Relaxed structures from a DFT study of an ordered monolayer of the phosphonic acid C8H19O3P (R-PO(OH)2 → RPO3H* + ½ H2, R = octyl) on bare WC(0001), ending in W

They can include metastable forms, forms that only their symmetry keeps from distorting, and reference structures, such as a clean host or a free molecule. Many lattices were held, and may come from another functional. Learned potentials proposed many of the starting structures, and made any amorphous part.

A slab (17 C, 18 H, 3 O, 1 P and 12 W atoms), relaxed in rev-vdW-DF2 with the first 9 atoms held:
51
Lattice="-2.5176 -4.3607 0 2.5176 -4.3607 0 0 0 42" pbc="T T F"
W 0 -5.814 1
W 0 -2.907 1
W 0 0 1
C -0.839 -4.361 2.416
C 1.678 -2.907 2.416
C -0.839 -1.454 2.416
W 0 -5.814 3.833
W 0 -2.907 3.833
W 0 0 3.833
C -0.839 -4.36 5.257
C 1.679 -2.907 5.256
C -0.839 -1.453 5.258
W 0 -8.719 6.684
W -0.001 -5.814 6.682
W 0.001 -2.908 6.683
C -0.842 -4.357 8.124
C 1.676 -2.91 8.123
C -0.836 -1.45 8.123
W 0.002 -5.815 9.491
W -2.515 -4.364 9.523
W -0.01 -2.9 9.513
O -0.204 -2.808 11.706
O 0.011 -0.184 11.735
O 0.205 -5.658 11.803
H -0.126 -4.718 11.933
P -0.71 -1.447 12.192
H 1.209 -2.511 13.969
C -0.733 -1.549 13.995
H 1.112 -6.756 14.223
H 1.314 -4.999 14.407
H -1.279 -5.219 14.595
C 0.653 -1.798 14.607
H -0.038 -7.7 16.021
H -0.047 -3.278 16.011
C 0.557 -2.349 16.032
C -0.61 -7.013 16.676
H -0.009 -6.084 16.737
H -0.007 -1.641 16.67
H 1.194 -4.212 17.992
H -1.318 -4.246 18.064
C 1.783 -3.276 18.066
C -1.908 -3.581 18.725
H 1.195 -2.604 18.72
H -1.32 -2.645 18.809
H -0.112 -0.794 20.019
H -0.086 -5.206 20.102
C -2.035 -4.225 20.106
C -0.683 -4.536 20.744
H -0.097 -7.917 20.769
H -0.095 -3.615 20.894
H -0.796 -5.025 21.725

A slab (17 C, 18 H, 3 O, 1 P and 12 W atoms), relaxed in rev-vdW-DF2 with the first 9 atoms held:
51
Lattice="-2.5176 -4.3607 0 2.5176 -4.3607 0 0 0 42" pbc="T T F"
W 0 -5.814 1
W 0 -2.907 1
W 0 0 1
C -0.839 -4.361 2.416
C 1.678 -2.907 2.416
C -0.839 -1.454 2.416
W 0 -5.814 3.833
W 0 -2.907 3.833
W 0 0 3.833
C -0.839 -4.361 5.257
C 1.678 -2.908 5.256
C -0.839 -1.453 5.256
W 0 -5.816 6.682
W 2.516 -4.36 6.684
W 0.001 -2.906 6.684
C -0.84 -4.357 8.123
C 1.677 -2.912 8.123
C -0.836 -1.453 8.125
W -0.004 -5.812 9.49
W -2.51 -4.367 9.517
W -0.006 -2.907 9.522
O -2.327 -4.479 11.742
O -0.158 -2.991 11.705
O 0.025 -5.567 11.791
H 1.005 -5.394 11.919
P -0.885 -4.241 12.189
C -0.785 -4.242 13.994
H -0.876 -2.085 14.07
H 0.285 -4.394 14.228
H -1.328 -5.125 14.377
H 0.145 -7.237 14.587
C -1.27 -2.942 14.648
H 1.678 -5.019 16.14
H 0.309 -2.914 16.116
C -0.796 -2.819 16.098
H -1.18 -3.67 16.696
C 1.328 -5.864 16.767
H 0.223 -5.778 16.8
H 0.486 -1.43 18.131
H 1.834 -3.546 18.218
C -0.619 -1.349 18.177
H -0.954 -2.198 18.805
C 1.518 -4.396 18.856
H 0.415 -4.324 18.925
H -1.804 -4.298 20.169
C 2.129 -4.235 20.248
H -0.462 -6.417 20.329
C -0.779 -7.287 20.929
H 1.823 -5.089 20.88
H 0.646 -2.854 21.057
H -0.318 -7.195 21.924

A slab (17 C, 18 H, 3 O, 1 P and 12 W atoms), relaxed in rev-vdW-DF2 with the first 9 atoms held:
51
Lattice="-2.5176 -4.3607 0 2.5176 -4.3607 0 0 0 42" pbc="T T F"
W 0 -5.814 1
W 0 -2.907 1
W 0 0 1
C -0.839 -4.361 2.416
C 1.678 -2.907 2.416
C -0.839 -1.454 2.416
W 0 -5.814 3.833
W 0 -2.907 3.833
W 0 0 3.833
C -0.839 -7.268 5.256
C -0.839 -4.361 5.257
C -0.839 -1.453 5.257
W 0.001 -5.816 6.683
W 2.516 -4.36 6.684
W 0.001 -2.906 6.682
C -0.834 -7.267 8.123
C 1.678 -5.81 8.124
C -0.843 -4.362 8.124
W 0 -5.804 9.515
W -2.514 -4.364 9.525
W 0 -2.91 9.49
O 0.013 -5.593 11.714
O -2.36 -4.455 11.734
O -0.226 -3.005 11.787
H -0.876 -2.248 11.905
P -0.905 -4.465 12.188
C -0.808 -4.445 13.993
H 0.271 -4.531 14.221
H -1.004 -2.294 14.173
H -1.287 -5.371 14.361
H 0.03 -7.54 14.546
C -1.389 -3.202 14.674
H 0.088 -3.234 16.244
C -1.012 -3.136 16.156
H 1.441 -5.341 16.253
H -1.436 -4.008 16.694
C 1.072 -6.203 16.843
H -0.033 -6.125 16.834
H 1.546 -3.92 18.336
H 0.174 -1.812 18.272
C -0.93 -1.72 18.277
H -1.299 -2.573 18.879
C 1.198 -4.77 18.957
H 0.094 -4.684 18.989
H -2.17 -4.7 20.331
H -0.81 -6.802 20.445
C 1.762 -4.622 20.371
H 1.421 -5.47 20.991
C 1.362 -3.306 21.036
H 0.266 -3.225 21.123
H 1.787 -3.214 22.047

A slab (37 C, 36 H, 6 O, 2 P and 28 W atoms), relaxed in rev-vdW-DF2 with the first 21 atoms held:
109
Lattice="-7.5529 -7.2678 0 2.5176 -4.3607 0 0 0 42" pbc="T T F"
W -5.035 -8.721 1
W -2.518 -7.268 1
W -5.035 -5.814 1
W 0 -5.814 1
W -2.518 -4.361 1
W 0 -2.907 1
W 0 0 1
C -3.357 -8.721 2.416
C -5.874 -7.268 2.416
C -0.839 -7.268 2.416
C -3.357 -5.814 2.416
C -0.839 -4.361 2.416
C 1.678 -2.907 2.416
C -0.839 -1.454 2.416
W -5.035 -8.721 3.833
W -2.518 -7.268 3.833
W -5.035 -5.814 3.833
W 0 -5.814 3.833
W -2.518 -4.361 3.833
W 0 -2.907 3.833
W 0 0 3.833
C -3.357 -8.722 5.26
C -5.874 -7.268 5.26
C -0.84 -7.269 5.259
C -3.357 -5.816 5.259
C -0.839 -4.362 5.257
C 1.678 -2.906 5.258
C -0.84 -1.452 5.257
W -5.036 -11.625 6.684
W -5.034 -8.719 6.688
W -2.518 -7.269 6.69
W -5.035 -5.813 6.689
W -0.001 -5.815 6.685
W -2.518 -4.364 6.685
W -0.002 -2.905 6.682
C -5.866 -10.165 8.119
C -3.363 -8.724 8.136
C -5.875 -7.26 8.13
C -0.833 -7.274 8.133
C -3.354 -5.817 8.128
C -0.843 -4.378 8.111
C -0.852 -1.44 8.111
W -5.067 -8.702 9.526
W -2.516 -7.282 9.504
W -5.032 -5.817 9.519
W 0.009 -5.803 9.54
W -2.497 -4.364 9.521
W 2.497 -4.362 9.504
W 0.003 -2.907 9.453
O -2.52 -4.27 11.646
O -0.176 -6.008 11.699
O -5.205 -8.518 11.786
O -2.281 -7.482 11.848
O -5.069 -5.878 11.755
H -5.157 -10.495 11.926
H -2.562 -8.447 11.929
O -7.343 -7.078 11.874
P -0.664 -7.363 12.182
P -5.742 -7.162 12.252
H -1.034 -3.96 13.644
C -2.99 -3.086 13.97
C -5.734 -7.177 14.063
H -0.991 -2.253 14.108
H -3.832 -8.198 14.153
H -3.54 -3.98 14.315
C -1.496 -3.215 14.319
H -6.385 -8.018 14.369
H -0.936 -6.562 14.441
H -3.713 -6.458 14.405
H -6.216 -6.248 14.422
C -4.327 -7.344 14.652
H 0.636 -4.594 15.372
C -1.262 -3.635 15.768
H 0.779 -2.923 15.93
H -1.821 -4.572 15.966
H -2.442 -8.634 16.11
C 0.215 -3.864 16.091
C -4.329 -7.59 16.163
H -4.964 -8.471 16.385
H -2.302 -6.928 16.541
H -1.685 -2.881 16.461
C -2.92 -7.832 16.707
H -4.799 -6.736 16.689
H -0.178 -0.979 17.144
C 0.446 -4.358 17.518
H -5.062 -10.934 17.692
H -0.123 -5.296 17.673
C 1.916 -4.601 17.853
H -3.467 -4.871 17.997
C -2.854 -8.222 18.184
H 0.02 -3.628 18.234
H -3.46 -9.134 18.351
H -0.824 -7.548 18.513
C -3.938 -4.111 18.653
H -3.317 -7.431 18.805
H -6.024 -8.99 18.93
C -0.38 -0.727 19.286
H -0.959 -1.657 19.443
H -5.874 -7.312 19.494
C -6.46 -8.239 19.61
H -1.883 -5.544 19.893
H 1.717 -4.347 19.991
C -3.824 -4.567 20.107
H -4.404 -5.499 20.243
C -2.374 -4.794 20.537
H -1.788 -3.863 20.46
H -6.319 -8.597 20.642
H -1.78 -8.176 20.766
H -2.306 -5.148 21.577

A slab (37 C, 36 H, 6 O, 2 P and 28 W atoms), relaxed in rev-vdW-DF2 with the first 21 atoms held:
109
Lattice="-5.0353 5.8142 0 -2.5176 -7.2678 0 0 0 42" pbc="T T F"
W -2.518 -4.361 1
W -5.035 -2.907 1
W -2.518 -1.454 1
W -5.035 0 1
W 0 0 1
W -2.518 1.454 1
W -5.035 2.907 1
C -3.357 -5.814 2.416
C -3.357 -2.907 2.416
C -5.875 -1.454 2.416
C -0.839 -1.454 2.416
C -3.357 0 2.416
C -5.875 1.454 2.416
C -3.357 2.907 2.416
W -2.518 -4.361 3.833
W -5.035 -2.907 3.833
W -2.518 -1.454 3.833
W -5.035 0 3.833
W 0 0 3.833
W -2.518 1.454 3.833
W -5.035 2.907 3.833
C -3.357 -5.813 5.258
C -3.356 -2.907 5.259
C -5.873 -1.454 5.256
C -0.838 -1.456 5.258
C -3.354 0 5.258
C -5.875 1.454 5.259
C -3.357 2.907 5.259
W -2.517 -4.358 6.691
W -5.034 -2.91 6.685
W -2.519 -1.454 6.685
W -5.035 0.002 6.681
W -0.001 0 6.682
W -2.519 1.456 6.687
W -5.036 2.906 6.69
C -3.365 -5.797 8.119
C -3.35 -2.906 8.135
C -5.863 -1.454 8.103
C -0.842 -1.472 8.115
C -3.36 -0.003 8.123
C -5.881 1.458 8.136
C -3.361 2.907 8.133
W -2.539 -4.36 9.545
W -5.043 -2.898 9.5
W -2.489 -1.432 9.513
W -5.065 -0.011 9.499
W -0.002 -0.004 9.451
W -2.507 1.434 9.51
W -5.011 2.913 9.544
O -2.687 -4.118 11.736
O -2.502 -1.488 11.729
O -5.053 0.034 11.657
O -4.899 2.66 11.735
O -4.785 -2.643 11.826
H -5.045 -1.664 11.864
H -2.51 0.247 11.935
O -2.794 1.217 11.873
P -3.188 -2.772 12.225
P -4.402 1.313 12.218
H -5.54 -0.766 13.936
H -6.655 0.58 13.914
C -3.191 -2.739 14.037
C -4.567 1.164 14.02
H -3.986 -4.736 14.319
H -5.209 -3.466 14.296
H -3.408 -1.699 14.342
H -2.157 -2.954 14.364
C -5.724 0.223 14.389
H -3.611 0.791 14.43
H -4.716 2.177 14.43
C -4.197 -3.709 14.671
H -6.798 -1.931 15.62
H -2.945 -6.438 15.65
C -5.936 0.028 15.888
C -7.054 -0.985 16.138
C -4.194 -3.666 16.202
H -4.997 -0.323 16.361
H -6.177 0.993 16.376
H -2.577 1.652 16.429
H -3.733 2.986 16.433
H -4.367 -2.626 16.543
H -3.193 -3.946 16.582
C -2.736 2.681 16.808
H -0.69 -1.762 17.248
H -1.844 -0.426 17.297
C -7.341 -1.28 17.607
C -0.934 -0.825 17.788
H -2.548 -6.153 18.136
H -6.426 -1.671 18.093
C -2.777 2.641 18.336
H -3.715 0.695 18.442
H -4.852 2.044 18.466
H -4.312 -4.953 18.728
H -5.455 -3.606 18.734
H -2.186 -3.089 18.892
H -3.331 -1.732 18.94
C -3.872 1.709 18.859
C -1.252 -1.148 19.247
C -2.41 -2.133 19.396
H -5.384 4.258 19.736
H -1.489 -0.21 19.783
C -3.948 1.616 20.383
H -2.628 -2.354 20.453
H -4.905 -0.343 20.47
H -6.044 1.022 20.505
H -2.974 1.273 20.777
H -4.106 2.626 20.805
C -5.058 0.677 20.858
H -5.097 0.615 21.956

A slab (37 C, 36 H, 6 O, 2 P and 28 W atoms), relaxed in rev-vdW-DF2 with the first 21 atoms held:
109
Lattice="-7.5529 -7.2678 0 2.5176 -4.3607 0 0 0 42" pbc="T T F"
W -5.035 -8.721 1
W -2.518 -7.268 1
W -5.035 -5.814 1
W 0 -5.814 1
W -2.518 -4.361 1
W 0 -2.907 1
W 0 0 1
C -3.357 -8.721 2.416
C -5.874 -7.268 2.416
C -0.839 -7.268 2.416
C -3.357 -5.814 2.416
C -0.839 -4.361 2.416
C 1.678 -2.907 2.416
C -0.839 -1.454 2.416
W -5.035 -8.721 3.833
W -2.518 -7.268 3.833
W -5.035 -5.814 3.833
W 0 -5.814 3.833
W -2.518 -4.361 3.833
W 0 -2.907 3.833
W 0 0 3.833
C -3.358 -8.723 5.258
C -5.875 -7.269 5.258
C -0.839 -7.268 5.258
C -3.357 -5.815 5.257
C -0.838 -4.36 5.258
C 1.678 -2.907 5.259
C -0.839 -1.454 5.259
W -5.036 -8.722 6.688
W -2.518 -7.269 6.685
W -5.035 -5.816 6.684
W 0.001 -5.814 6.685
W -2.517 -4.36 6.684
W 2.516 -4.359 6.688
W 0 -2.904 6.689
C -3.361 -8.724 8.128
C -5.865 -7.273 8.121
C -0.836 -7.266 8.119
C -3.353 -5.82 8.123
C -0.84 -4.351 8.128
C 1.667 -2.891 8.128
C -0.843 -1.466 8.122
W -5.038 -11.619 9.466
W -5.041 -8.718 9.546
W -2.502 -7.282 9.504
W -5.048 -5.822 9.499
W 0.003 -5.792 9.499
W -2.526 -4.357 9.5
W 0.001 -2.905 9.552
O -4.92 -8.469 11.714
O -2.493 -4.324 11.712
O -0.131 -3.168 11.749
O -2.562 -7.319 11.761
O -4.698 -5.89 11.784
O -0.343 -5.733 11.817
H -1.03 -6.469 11.905
H -3.994 -5.167 11.879
P -4.035 -7.344 12.208
P -1.034 -4.29 12.216
H -6.197 -6.512 13.743
C -4.184 -7.28 14.005
C -1.113 -4.351 14.022
H -3.015 -3.314 14.036
H -6.134 -8.203 14.234
H -1.428 -5.38 14.272
H -3.673 -8.158 14.442
C -5.668 -7.217 14.411
H -3.646 -6.377 14.351
H -0.09 -4.226 14.416
C -2.093 -3.346 14.646
H -1.659 -2.33 14.607
H -5.306 -10.288 15.474
C -5.871 -6.769 15.857
H -1.838 -7.038 15.999
H -5.347 -5.804 16.014
H -2.867 -4.757 16.08
C -2.468 -3.724 16.081
H -0.313 -0.303 16.127
C -4.829 -10.956 16.218
H -5.397 -7.489 16.553
C -0.994 -7.158 16.706
H -1.564 -3.752 16.717
H -0.564 -6.146 16.843
H 0.554 -2.285 17.251
C -5.038 -10.389 17.621
H -4.518 -9.413 17.697
H -3.422 -6.615 17.929
H -4.485 -4.324 17.881
H 0.529 -3.917 17.933
C -1.54 -7.676 18.037
C 1.047 -2.939 17.998
H -4.55 -11.051 18.363
C -2.605 -6.775 18.66
H -3.225 -3.449 18.753
H -2.175 -5.774 18.859
H -1.153 -1.548 19.041
C 0.846 -2.353 19.396
H -6.196 -8.642 19.457
H -3.586 -8.36 19.75
H -5.124 -6.341 19.835
H -1.139 -3.173 19.766
C -0.629 -2.195 19.766
C -3.192 -7.347 19.952
H 1.347 -3.003 20.138
C -4.298 -6.482 20.552
H -2.382 -7.479 20.692
H -3.923 -5.481 20.82
H -0.755 -1.751 20.766
H -4.717 -6.938 21.464

A slab (20 C, 18 H, 3 O, 1 P and 16 W atoms), relaxed in rev-vdW-DF2 with the first 12 atoms held:
58
Lattice="-5.0353 -2.9071 0 2.5176 -4.3607 0 0 0 42" pbc="T T F"
W -2.518 -4.361 1
W 0 -2.907 1
W -2.518 -1.454 1
W 0 0 1
C -0.839 -4.361 2.416
C -3.357 -2.907 2.416
C 1.678 -2.907 2.416
C -0.839 -1.454 2.416
W -2.518 -4.361 3.833
W 0 -2.907 3.833
W -2.518 -1.454 3.833
W 0 0 3.833
C -0.839 -4.36 5.259
C -3.357 -2.907 5.259
C 1.678 -2.907 5.258
C -0.84 -1.452 5.258
W -2.517 -7.265 6.686
W -2.518 -4.362 6.685
W 0.001 -2.906 6.685
W -2.518 -1.455 6.687
C -3.338 -5.812 8.121
C -0.846 -4.37 8.118
C -3.365 -2.909 8.133
C -0.843 -1.44 8.116
W -2.512 -4.342 9.52
W 0.006 -2.918 9.457
W -2.504 -1.451 9.508
W -0.017 -0.013 9.541
O -2.468 -4.122 11.72
O -4.889 -3.056 11.713
O -0.277 -5.953 11.928
H -0.97 -5.23 11.995
P -3.459 -3.068 12.236
H 1.299 -2.539 13.567
C -3.534 -3.33 14.02
H -0.215 -1.751 14.014
C 0.86 -1.804 14.268
H -2.5 -3.298 14.408
H -4.103 -2.517 14.504
H 0.924 -4.401 15.124
H -0.61 -3.715 15.668
C 1.045 -2.318 15.696
H -2.909 -5.234 15.941
C 0.478 -3.726 15.883
H 0.577 -1.623 16.419
H -1.897 -2.025 16.704
H -0.93 -5.715 17.219
C 0.709 -4.302 17.28
C 0.153 -5.716 17.452
H 1.796 -4.307 17.496
H 0.255 -3.633 18.036
H -2.274 -4.033 18.266
H -3.81 -3.35 18.845
C -2.151 -1.933 18.852
C -2.718 -3.344 19.005
H -1.069 -1.937 19.081
H -0.099 -5.622 19.596
H -2.526 -3.757 20.008

A slab (20 C, 18 H, 3 O, 1 P and 16 W atoms), relaxed in rev-vdW-DF2 with the first 12 atoms held:
58
Lattice="-5.0353 2.9071 0 0 -5.8142 0 0 0 42" pbc="T T F"
W 0 -2.907 1
W -2.518 -1.453 1
W 0 0 1
W -2.518 1.454 1
C -0.839 -4.361 2.416
C -3.357 -2.907 2.416
C -0.839 -1.453 2.416
C -3.357 0 2.416
W 0 -2.907 3.833
W -2.518 -1.453 3.833
W 0 0 3.833
W -2.518 1.454 3.833
C -0.839 -4.36 5.258
C -3.357 -2.907 5.257
C -0.839 -1.454 5.258
C -3.357 0 5.258
W -2.518 -4.359 6.683
W 0 -2.907 6.685
W -2.517 -1.454 6.684
W 0 0 6.682
C -0.844 -4.344 8.119
C -3.34 -2.899 8.113
C -0.848 -1.47 8.12
C -3.36 -0.004 8.132
W -0.001 -0.004 9.447
W -2.526 -4.354 9.497
W -2.512 -1.445 9.539
W -5.029 0.003 9.543
O -2.56 -1.3 11.697
O -4.831 0.033 11.746
O -2.651 1.309 11.874
H -1.674 -4.442 12.028
P -3.39 -0.133 12.221
H -4.316 -2.248 13.67
C -3.397 -0.305 14.018
H -2.363 -0.553 14.314
H -0.362 -3.954 14.402
C -4.362 -1.436 14.422
H -3.668 0.652 14.495
H -0.203 -0.884 15.391
H -3.038 -2.493 15.754
C -4.045 -2.033 15.793
C -0.031 -0.177 16.228
H -1.008 0.312 16.412
H -3.985 -1.232 16.554
H -0.872 -2.674 17.05
H -3.681 1.433 17.258
C -4.644 1.94 17.466
C -0.641 -2.006 17.904
H -1.593 -1.497 18.153
H -4.444 -3.177 18.302
H -1.497 -4.552 18.687
H -4.28 -0.458 18.84
C -0.192 -2.851 19.097
C -1.239 -3.88 19.523
H -2.17 -3.386 19.847
H -4.989 0.721 19.947
H -0.882 -4.505 20.358

A slab (20 C, 18 H, 3 O, 1 P and 16 W atoms), relaxed in rev-vdW-DF2 with the first 12 atoms held:
58
Lattice="-5.0353 -2.9071 0 2.5176 -4.3607 0 0 0 42" pbc="T T F"
W -2.518 -4.361 1
W 0 -2.907 1
W -2.518 -1.454 1
W 0 0 1
C -0.839 -4.361 2.416
C -3.357 -2.907 2.416
C 1.678 -2.907 2.416
C -0.839 -1.454 2.416
W -2.518 -4.361 3.833
W 0 -2.907 3.833
W -2.518 -1.454 3.833
W 0 0 3.833
C -0.838 -4.36 5.259
C -3.357 -2.908 5.258
C 1.677 -2.906 5.259
C -0.839 -1.453 5.258
W -2.516 -4.36 6.685
W 2.516 -4.361 6.685
W -0.002 -2.906 6.688
W -2.516 -1.453 6.684
C -0.834 -4.355 8.131
C -3.345 -2.905 8.117
C 1.668 -2.896 8.115
C -0.85 -1.47 8.123
W -0.017 -5.808 9.517
W -2.527 -4.367 9.505
W 0.023 -2.9 9.545
W 0.005 -0.012 9.457
O -0.23 -5.742 11.717
O -2.288 -4.186 11.822
O 0.051 -3.129 11.768
H -2.557 -3.222 11.911
P -0.694 -4.371 12.23
H -3.775 -2.252 13.787
C -0.741 -4.525 14.031
H -2.617 -5.599 14.259
C -1.541 -5.773 14.447
H 0.312 -4.605 14.359
H -1.152 -3.597 14.469
H -4.098 -3.942 15.421
C -1.318 -6.214 15.894
H 1.984 -4.603 15.992
H -2.747 -1.923 16.089
C -4.477 -3.216 16.168
H -1.709 -5.456 16.599
H 0.686 -2.945 17.013
H -0.85 -2.252 17.541
C -4.227 -3.767 17.571
H -3.137 -3.787 17.767
C 0.235 -2.265 17.763
H -4.659 -3.082 18.325
H 0.334 -4.939 18.572
H -1.201 -4.263 19.158
C 0.454 -2.841 19.162
C -0.109 -4.254 19.313
H 1.537 -2.844 19.388
H -0.011 -2.171 19.908
H 0.088 -4.669 20.314
